Computed values

[r²SCAN+D4] CuCd2AlS4 in I-4: volume = 21.3 Å³ per atom